Calculated properties

[revPBE] SiC (P63/mmc) (remark: doubtful: it includes the strain energy of another functional's geometry): energy relative to the P3m1 structure = 794.2 meV/atom
[DFT (PBE)] ordered In0.5Al0.5N (I-42d): energy relative to the P3m1 structure = -91.79 meV/atom
[DFT-LDA] B2 MgAg (Pm-3m) (remark: doubtful: it includes the strain energy of another functional's geometry): energy relative to the P3m1 structure = -199.2 meV/atom
[MS2] zinc-blende Si0.5Ge0.5: energy relative to the P3m1 structure = 3.56 meV/atom
[DFT (PBE)] Y3ScO6 (R-3): energy relative to the P3m1 structure = -100.6 meV/atom
[revTPSS] orthorhombic LaScO3 (Pnma) (remark: doubtful: it includes the strain energy of another functional's geometry): energy relative to the P3m1 structure = -217.6 meV/atom
[PBE+D3(BJ)] ZnS (P63/mmc) (remark: doubtful: it includes the strain energy of another functional's geometry): energy relative to the P3m1 structure = 277.7 meV/atom
[SCAN] ordered CdSe0.5Te0.5 (R3m) (remark: doubtful: it includes the strain energy of another functional's geometry): energy relative to the P3m1 structure = -0.64 meV/atom
[WC] LiSbS2 (C2/c): energy relative to the P3m1 structure = -133.3 meV/atom